Computed values

Within TASK, N vacancy close to the GaN(1-100)/SiO2 interface (4.4 Å from interface 2 on the GaN side, site with 4 Ga neighbors) (remark: one site in one model; the same calculation in HSE06 missed its lab check) is found to have an ε(+1/0) − E_VBM, GaN of 2.58 eV and an ε(0/-1) − E_VBM, GaN of 2.72 eV.
Within TASK, an N vacancy near the interface of Al2O3 on GaN(0001) (1.5 Å into the GaN from interface 1, the Ga face, (0001), of GaN against Al2O3, at a site bonded to 4 Ga) (remark: one site in one model; a metastable level in HSE06; the defect moves or rebonds away from this site; includes a wider rearrangement of the stack; not converged with the cell's size; the same calculation in HSE06 missed its lab check) is found to have an ε(+3/+2) − E_VBM, GaN of 1.40 eV.
a near-interface V_N in a pseudomorphic Al0.25Ga0.75N/GaN(0001) heterostructure (1.0 Å inside Al0.25Ga0.75N, measured from interface 1 with the Ga-polar (0001) face of GaN, bonded to 4 Ga) was studied in TASK (remark: one site in one model; one charge is only metastable; the same calculation in HSE06 missed its lab check), where its ε(+2/+1) − E_VBM, GaN equals -0.09 eV.
a Ga dangling bond (backed by three N) near the interface of Si3N4 on the polar faces of GaN (0.6 Å into the GaN from interface 1, the Ga face, (0001), of GaN against Si3N4) was studied in HSE (remark: one site in one model; a metastable level; the defect moves or rebonds away from this site; this method failed its lab check on Si and SiC), where its ε(0/-1) − E_VBM, GaN equals 2.22 eV, its depth of the (0/-1) level below the GaN conduction band minimum equals 0.99 eV, its (0/-1) charge transition level above the a-Si3N4 VBM equals 1.69 eV and its conduction band minimum of amorphous Si3N4 minus the (0/-1) charge transition level equals 2.76 eV.